DFT results

Task: estimate the DFT (r2SCAN) result for LaTi$_4$Sb$_{12}$ (Im-3) (remark: the magnetic order is undecided).
Answer: largest atomic moment 0.17 μB, magnetisation 0.02 T, size of the spin polarisation at Fermi level 27 % and lead of parallel spins over the best other order 1 meV per magnetic atom

Task: estimate the DFT (r2SCAN) result for Li$_{23}$(O$_2$)$_{24}$ (C2/m) (remark: the magnetic order is undecided).
Answer: largest atomic moment 0.46 μB and magnetisation 0.44 T

Q: What does r2SCAN+rVV10 give for ZrRu$_2$O$_7$ (P2$_1$/c)?
A: The largest atomic moment is 1.08 μB and the magnetisation is 0.00 T.

Q: What does DFT (r2SCAN) give for Cr$_6$B (Cmcm)?
A: The largest atomic moment is 2.30 μB, the magnetisation is 0.00 T, the size of the spin polarisation at Fermi level is 0.00 % and the lead of parallel spins over the best other order is -165 meV per magnetic atom.

Q: What does r2SCAN+rVV10 give for rutile ruthenium oxide?
A: The largest atomic moment is 0.73 μB, the magnetisation is 0.00 T, the size of the spin polarisation at Fermi level is 0.00 % and the lead of parallel spins over the best other order is -26.2 meV per magnetic atom.

Task: estimate the DFT (r2SCAN) result for MnIr$_3$ (I4/mmm).
Answer: largest atomic moment 3.51 μB, magnetisation 0.00 T, size of the spin polarisation at Fermi level 0.00 % and lead of parallel spins over the best other order -167.4 meV per magnetic atom

Task: estimate the DFT (r2SCAN) result for Fe5B3 (I4/mcm).
Answer: largest atomic moment 2.42 μB, magnetisation 1.88 T, size of the spin polarisation at Fermi level 21 % and lead of parallel spins over the best other order 103 meV per magnetic atom

Q: What does r2SCAN+U give for PtAu2CrO6 (P2)?
A: The largest atomic moment is 2.22 μB, the magnetisation is 0.21 T, the size of the spin polarisation at Fermi level is 60 % and the lead of parallel spins over the best other order is 4 meV per magnetic atom.

Q: What does r2SCAN+rVV10 give for FeHfNS$_2$ (P-3m1)?
A: The largest atomic moment is 3.37 μB, the magnetisation is 0.00 T and the lead of parallel spins over the best other order is -386 meV per magnetic atom.

Task: estimate the r2SCAN+rVV10 result for ZnMnCrTe$_3$ (R3m).
Answer: largest atomic moment 4.36 μB, magnetisation 0.08 T, size of the spin polarisation at Fermi level 86 % and lead of parallel spins over the best other order -38 meV per magnetic atom

Q: What does DFT (r2SCAN) give for MoN$_4$ (P312) (remark: the magnetic order is undecided)?
A: The largest atomic moment is 0.51 μB, the magnetisation is 0.19 T, the size of the spin polarisation at Fermi level is 54 % and the lead of parallel spins over the best other order is 0.0 meV per magnetic atom.

Q: What does r2SCAN+U give for MnIr$_2$O$_5$ (P6$_3$/mmc)?
A: The largest atomic moment is 3.16 μB, the magnetisation is 0.00 T, the size of the spin polarisation at Fermi level is 0.00 % and the lead of parallel spins over the best other order is -38 meV per magnetic atom.

Q: What does r2SCAN+rVV10 give for CoMnO$_3$(OH) (Pm)?
A: The largest atomic moment is 2.42 μB, the magnetisation is 0.00 T and the lead of parallel spins over the best other order is -34 meV per magnetic atom.

Task: estimate the DFT (r2SCAN) result for Ba$_4$IrO$_6$(O$_2$) (P3$_1$21).
Answer: largest atomic moment 1.14 μB, magnetisation 0.00 T and lead of parallel spins over the best other order -14 meV per magnetic atom

Task: estimate the DFT (r2SCAN) result for HfFeP (Pnma).
Answer: largest atomic moment 2.13 μB, magnetisation 0.00 T, size of the spin polarisation at Fermi level 0.00 % and lead of parallel spins over the best other order -49 meV per magnetic atom

Task: estimate the r2SCAN+U result for Lu$_2$NiO$_4$ (P2$_1$/c) (remark: the magnetic order is undecided).
Answer: largest atomic moment 1.68 μB, magnetisation 0.00 T and lead of parallel spins over the best other order -0.1 meV per magnetic atom